Within r2SCAN+rVV10 + harmonic transition-state theory on rescaled r2SCAN geometries and vibrations, Br interstitial migration in IrAl (Pm-3m) (p(HBr) = p(H2) = 1 bar, assuming a dilute solution and no compound formation) (remark: not checked against measurements; the real crystal is probably full of vacancies, unlike this ideal one; the small cell strains the interstitial, raising its energy; the small cell strains the saddle, raising its energy) is found to have a log10 P (permeability in atoms/m/s, T = 100 °C) of -153.9, a log10 P (permeability in atoms/m/s, T = 400 °C) of -77.8 and a log10 P (permeability in atoms/m/s, T = 800 °C) of -42.4.

An N atom (in C4H13N2Si; bonded to 2 C and Si, and to Hf of the surface; one of 2 alike) of the adsorbed product of the step SiH(NMe2)3 → SiH(NMe2)2* + NMe2* on clean (-111)-oriented monoclinic HfO2 surface (adsorption density 0.76 nm⁻²) was studied in r2SCAN ΔSCF on r2SCAN+rVV10 geometries (remark: not checked against measurements; the product may have lower forms), where its N 1s core-level shift (CLS) referenced to N with 2 C and one Si as bonded neighbors in the free tris(dimethylamino)silane (3DMAS) molecule equals 1.20 eV, its initial-state contribution to the N 1s core-level shift relative to N bonded to 2 C and Si in gas-phase SiH(NMe2)3 equals 2.50 eV and its screening contribution to the N 1s binding-energy shift relative to N bonded to 2 C and Si in tris(dimethylamino)silane vapour equals -1.30 eV.

Within HSE, In on Si's site near the interface of amorphous SiO2 on amorphous InGaZnO4 (0.9 Å into the amorphous SiO2 from interface 2, at a site bonded to 4 O) (remark: one site in one model; shallow levels aren't counted; includes a wider rearrangement of the stack) is found to have a stable charge state at the VBM of amorphous InGaZnO4 of 1 e and a thermodynamically stable charge state for EF at the a-InGaZnO4 CBM of -1 e.

Ru substituting for Sc at the coincidence interface of Al3Sc(111) with O-terminated α-quartz SiO2(0001) (one solute atom per 0.87 nm², matched at 3:4 surface cells, rotated by 30°, SiO2 strained by 1.7% and 1.7%) was studied in GGA-PBEsol (remark: the same calculation in r2SCAN missed its lab check; an idealized interface, with no sites tried inside the SiO2; the partner has distorted; a lower structure may exist; the conductor would break within itself first; the fracture surfaces are metastable; the bare oxygen-rich face may have a lower form), where its ΔW_sep per solute atom (Rice-Wang), solute on the Al3Sc fracture surface, negative for embrittlement equals -0.65 eV.

Within r²SCAN, an O vacancy with added F near the interface of Al2O3 on In0.5Ga0.5As(110) (0.3 Å into the amorphous Al2O3 from interface 1, the upper (110) face of In0.5Ga0.5As against Al2O3) (remark: one site in one model; shallow levels aren't counted) is found to have a charge state stable throughout the band gap of In0.5Ga0.5As of 1 e.

Within r2SCAN ΔSCF on r2SCAN+rVV10 geometries, a C atom (in C8H21HfO4; bonded to 2 H, O and C; C-O 1.45 Å, C-C 1.51 Å) of reacted Hf(OEt)4 (turned into C8H21HfO4 (with H from the slab, on O)) on (101)-oriented α-cristobalite SiO2 with a single-silanol surface concentration of 4.9 × 10¹⁴ cm⁻² (adsorption density 0.61 nm⁻²) (remark: not checked against measurements; other products may be lower) is found to have a core-level C 1s binding-energy shift (relative to C bonded to 2 H, O and C in gaseous Hf(OEt)4) of 0.28 eV.

A Ga atom (bonded to 4 O; 2.15 Å from the defect) at an O vacancy (charge +2; the missing O was bonded to 2 Ga and 1 Zn; nearest metals Ga at 2.1 Å, Ga at 2.5 Å, Zn at 2.6 Å, Ga at 2.9 Å and Ga at 3.3 Å) in amorphous Ga-Zn oxide (Ga:Zn = 5:1) was studied in LAK on r2SCAN geometries (remark: such values missed their lab check; a learned potential made the glass; includes a lasting rearrangement of the glass), where its quadrupole interaction constant C_Q of the ⁷¹Ga nucleus equals -8.0 MHz.

The Al self-interstitial in alpha-Al2O3 (overall spin moment 0 μB when the defect charge is -1, 1 μB when it is -2, metastable arrangement when it is -1) was studied in HSE, where its (-1/-2) CTL above the VBM equals 7.44 eV and its (-1/-2) CTL below the CBM equals 0.68 eV.

the elementary step *SiClI → *SiI + *Cl over Sc/Si-terminated ScSi(010) (lattice parameters ordered c < a < b) was studied in rev-vdW-DF2 (remark: this method missed its lab check; the saddle is mainly another motion than the bond's breaking), where its transition-state energy relative to the adsorbed reactant equals 0.02 eV.

Within rev-vdW-DF2//r2SCAN+rVV10, the etch step *Al + *NH + HF(g) + NH3(g) → *Al-F + *NH-H + NH3(g) (HF splitting its H-F bond over Al and NH, with NH3 as the proton's relay) on AlN(10-10), with one NH2 on each top Al and one H on each top N (0.93 nm² cell) (remark: not checked against measurements) is found to have a total binding energy of the two coadsorbed reactants relative to the free molecules and surface (negative if bound) of -1.10 eV.

Within r2SCAN with a full core hole, an O atom (neighbours Ga at 1.83 Å (which has 4 O), Ga at 1.84 Å (4 O), Zn at 2.06 Å (4 O)) in amorphous phase of In-Ga-Zn-O with 2:3:1 cation stoichiometry (quenched sample no. 1, free of defects, convolved with a 1 eV broadening function, energies calibrated on the observed peak of ZnO) (remark: such values missed their lab check; a learned potential made the glass) is found to have a rising-edge energy at 0.25 Mb in the O K-edge absorption spectrum of 532.66 eV, a center of mass of the O K-edge XAS spectrum between 528 and 548 eV of 538.50 eV, a location of the 1st of 2 maxima in the O K-edge absorption cross-section of 535.7 eV and an energy position of oxygen K-edge XANES peak 2 of 2 of 537.7 eV.

the reaction Co(CH2CHCH2)(CO)3* → Co(CH2CHCH2)(CO)2* + CO* on Co/Si-terminated CoSi(100) precovered with 2.6 CH2CHCH2 per nm² (1.56 nm² cell) was studied in r2SCAN+rVV10//rev-vdW-DF2 (remark: the same calculation in rev-vdW-DF2 missed its lab check on clean surfaces' barriers; the barrier may be too high, as the path starts above the reactants' lowest state; the slab's lower magnetic state isn't used), where its transition-state energy relative to the adsorbed reactant equals 1.04 eV.

Within ωB97M-V/SMD//B3LYP-D4, the aqueous oxidation of the Si-Ge bond of Si(GeH3)2(OH)-GeH3 (a cluster model of SiGe) by H2O2 with NH3 (3 further explicit waters, etchant at 1 mol/L, its parts already together, multistep oxidation) (remark: this method missed its lab check; the change with temperature is unreliable; ωB97M-V's barriers for Ge and SiGe are far above those from measured etch rates) is found to have a free energy of activation ΔG_act (80 °C, max. rise from reactants or any prior minimum) of 80.6 kJ/mol and a log10 of the pseudo-first-order Eyring rate constant per bond in s⁻¹ at 80 °C and 1 mol/L preassociated etchant of 0.9.

Si substituting for Ga next to Fe substituting for Ga in monoclinic Ga2O3 (lowest-energy configuration for each charge state) was studied in HSE (remark: the supercell may bias an open shell's anisotropy; its two charges lie on unlike sites or axes; not checked against measurements), where its (+1/0) charge transition level above the VBM at -1.5% hydrostatic volume change equals 3.367 eV, its (+1/0) charge transition level above the VBM at +1.5% hydrostatic volume change equals 3.269 eV, its Fermi level above EV at which the stable charge state changes between +1 and 0, with -2% biaxial strain in the (001) plane equals 3.429 eV, its Fermi level above EV at which the stable charge state changes between +1 and 0, with +2% biaxial strain in the (001) plane equals 3.087 eV, its ε(+1/0) − E_VBM under [100] uniaxial stress at -1% strain equals 3.326 eV and its ε(+1/0) − E_VBM under [100] uniaxial stress at +1% strain equals 3.307 eV.

Within HSE06-D3(BJ)//r2SCAN+rVV10, the reaction Cr(acac)2* + F* → Cr vacancy + CrF(acac)2(g) at a top Cr atom (originally bonded to 5 F) on CrF3(01-12) at its fivefold site (A = 1.27 nm² per surface cell) (remark: not checked against measurements; a state may be metastable; crowded by its periodic images; includes a rearrangement of the surface) is found to have an energy required for desorption of the etch product of 5.80 eV.

Os substituting for Ge in argutite (GeO2) (N↑ − N↓ equivalent to 3 μB at q = +1 and 2 μB at q = 0) was studied in DD-r2SCAN (remark: the spin is unsure; such barriers missed their lab check, and real ones can be far lower), where its classical electron capture barrier at charge +1 from the configuration coordinate diagram equals 1.32 eV, its Marcus activation energy for electron capture by the defect in charge state +1 equals 1.29 eV, its height of the crossing point above the initial-state minimum in the configuration coordinate diagram, hole capture at q = 0 equals 0.79 eV and its Marcus barrier for valence-band hole capture by the 0 charge state equals 0.76 eV.

Within r2SCAN-D4//ωB97X-D3(BJ), the vapor-phase conversion of Ta(CH3O)5 and CH3 into Ta(CH3O)4(HCHO) and CH4 by an abstraction mechanism (remark: the same calculation in ωB97M-V missed its lab check on transition metals' reaction enthalpies) is found to have a reaction enthalpy ΔHr (298 K) of -50.2 kJ/mol.

Within DD-r2SCAN, N at a substitutional site next to B at a substitutional site in Ge (N↑ − N↓ equivalent to 0 μB at q = 0 and 1 μB at q = -1) (remark: the pair isn't bound at some charges; such values missed their lab check) is found to have a PL FWHM (0 K, electron capture, initial charge 0) of 0.07 eV and a free-to-bound emission linewidth at 0 K (hole capture in charge state -1) of 0.10 eV.

N_O in amorphous Ga-Zn oxide (Ga:Zn = 1:2) (O site, pre-defect bonds 1.89/1.95 Å to Ga and 2.09/2.15 Å to Zn, EF = EC, vs. ½N2 and ½O2) was studied in HISS (remark: a learned potential made the glass; not checked against measurements, and a related check on crystals missed; a single hole may be bound too weakly; one site in one model; may include the glass's own relaxation), where its defect formation energy, q = 0 equals 4.49 eV.

CH3 adsorbed on the Rh(100) surface was studied in optB88-vdW//rev-vdW-DF2 (remark: the same calculation in rev-vdW-DF2 missed its lab check on binding energies), where its ΔG of adsorption at 200 °C and a pressure of 10 Pa, harmonic adsorbate model equals -0.93 eV, its ΔG of adsorption at 300 °C and a pressure of 10 Pa, harmonic adsorbate model equals -0.69 eV and its ΔG of adsorption at 400 °C and a pressure of 10 Pa, harmonic adsorbate model equals -0.46 eV.

a bilayer of BiTeCl (Te-Bi-Cl from the bottom) in AbC BcA stacking (sites labeled bottom to top, uppercase for anions and lowercase for cations) was studied in optB86b-vdW (remark: not checked against measurements), where its electrostatic potential step Δφ across the slab (vacuum above minus below) equals -1925.0 mV, its frequency of the shearing vibration between rigid layers equals 12.3 cm⁻¹ and its rigid-layer LBM frequency equals 23.0 cm⁻¹.

Within HSE06 on r2SCAN geometries, an In atom (with a share of the trapped electrons; neighbours O at 2.19, 2.23, 2.25, 2.36 and 2.62 Å; nearest metal Zn at 2.95 Å; 1.92 Å from the defect) at an O vacancy (charge 0; the missing O was bonded to 1 In and 3 Zn; nearest metals In at 1.9 Å, Zn at 2.0 Å, Zn at 2.3 Å, Zn at 2.4 Å and In at 2.9 Å) in a-In-Zn-O (cation ratio In:Zn = 1:1) (remark: such values missed their lab check, which had only other elements; a learned potential made the glass; it may ionize in a larger cell) is found to have a C_Q(¹¹⁵In) of -120 MHz and a ηQ of 0.68.

Migration of the Ru_Nb–V_Nb pair in Nb (path: the lowest for long-range travel) was studied in r²SCAN (remark: a loosely converged saddle; an unconfirmed saddle), where its migration barrier equals 1.70 eV.

the Ni(001)/P4mm-PbZr0.5Ti0.5O3(001)/Ni(001) junction in short circuit (17 cation planes thick, ending in (Zr,Ti)O2, ordered alloy, fcc Ni strained to fit the film, abrupt single-domain model, at the interface that the polarization points away from) was studied in r2SCAN+rVV10 (remark: not checked against measurements), where its surface density of contacts between the film's O and the electrode's Ni equals 12.6 per nm², its minimum d(O–Ni) across the interface (film O, electrode Ni) equals 1.91 Å, its interatomic distance averaged over O(film)···Ni(electrode) contacts equals 1.91 Å, its surface density of contacts between the film's Zr and the electrode's Ni equals 15.7 per nm², its minimum d(Zr–Ni) across the interface (film Zr, electrode Ni) equals 2.60 Å and its interatomic distance averaged over Zr(film)···Ni(electrode) contacts equals 3.05 Å.

Within r²SCAN, a freestanding (11-20) thin film (t = 1.13 nm) of MoP (P-6m2) (7-atomic-layer slab, ordered H adsorption on the top side at a coverage of 5.6 × 10¹⁴ atoms/cm²) (remark: magnetic here, unlike the bulk, perhaps spuriously; functionals differ widely on its moments) is found to have a N(EF) per atom of the conductor of 0.372 states/(eV atom).

Within r²SCAN, a Ga atom (bonded to 5 O; 3.56 Å from the defect) at interstitial H (charge -1; as H on metal; nearest metals In at 1.8 Å, In at 2.3 Å, In at 2.7 Å, In at 3.0 Å and Ga at 3.2 Å) in amorphous phase of In-Ga-Zn-O with 3:1:1 cation stoichiometry (remark: such values missed their lab check; a learned potential made the glass; usually not the lowest form at this charge) is found to have a quadrupole interaction constant C_Q of the ⁷¹Ga nucleus of -23.4 MHz and a ηQ of 0.82.

The reaction Al* + 3 F* + 3 C2H6(g) → Al vacancy + Al(C2H5)3(g) + 3 HF(g) at a top Al atom (originally bonded to 5 F) on α-phase AlF3(11-20) (A = 1.39 nm² per surface cell) was studied in r2SCAN+rVV10 (remark: this method missed its lab check on which materials etch), where its overall energy of reaction per atom etched equals 10.55 eV.

The O self-interstitial next to Hf substituting for Zr in monoclinic ZrO2 (P2_1/c) (charge +1, spin 1/2, about C1 symmetry, nucleus: O with 3 Zr at 2.07 to 2.15 Å and 1 O at 2.23 Å, 2.23 Å from the atom with the most spin) was studied in HSE (remark: this charge is never the stable one), where its oxygen-17 hyperfine interaction tensor eigenvalue closest to zero equals -0.06 MHz, its ¹⁷O principal hyperfine coupling constant (middle by magnitude) equals -0.34 MHz, its ¹⁷O principal hyperfine coupling constant (largest in magnitude) equals -90.5 MHz and its core contribution to the ¹⁷O Fermi contact term equals 25.8 MHz.

Within r²SCAN, an O atom (bonded to 1 In, 1 Ga and 2 Zn; 2.84 Å from the defect) at interstitial H (charge -1; as H on metal; nearest metals Zn at 1.7 Å, Zn at 1.7 Å, Ga at 2.9 Å, Zn at 3.1 Å and Ga at 3.4 Å) in amorphous phase of In-Ga-Zn-O with 1:3:6 cation stoichiometry (remark: such values missed their lab check; a learned potential made the glass; usually not the lowest form at this charge) is found to have an oxygen-17 quadrupolar coupling C_Q of -2.68 MHz and a ηQ of 0.87.

Al on La's site next to Al on La's site in hexagonal La2O3 (P-3m1) (charge 0, atom: Al with 4 O at 1.77 to 1.86 Å and 1 Al at 2.65 Å, part of the defect) was studied in PBEsol ΔSCF on r2SCAN geometries (remark: such values missed their lab check, which had only other elements), where its Al 2p XPS chemical shift vs. Al on the La site (q = 0) equals 0.33 eV.

Within RPBE, Mg_1 on clean TiN(100) (unreacted adsorbed state) (remark: the same calculation in r2SCAN+rVV10 missed its lab check) is found to have a binding energy relative to the free atom (positive = bound) of 0.24 eV.

Within HSE, La substituting for Hf next to C substituting for O in ordered Hf0.5Zr0.5O2 (Pc) (polar orthorhombic phase, Hf and Zr in alternate (001) planes, charge 0, spin 1/2, on the O site with 2 Hf and 2 Zr at a mean 2.19 Å, about C1 symmetry, nucleus: C with 1 O at 1.40 Å, 2 Zr at 2.15 to 2.59 Å, 1 Hf at 2.17 Å and 1 La at 2.58 Å, part of the defect and with the most spin) (remark: this charge is never the stable one) is found to have a ¹³C isotropic hyperfine parameter a_iso of 36.4 MHz, a ¹³C anisotropic hyperfine parameter b (A∥ = a + 2b) of 55.3 MHz, an atomic spin population (Voronoi partitioning) of 0.595 electrons, a local s-channel spin population (PAW-sphere projection) of 0.015 electrons and a spin-up minus spin-down p occupation in the atom's PAW sphere of 0.293 electrons.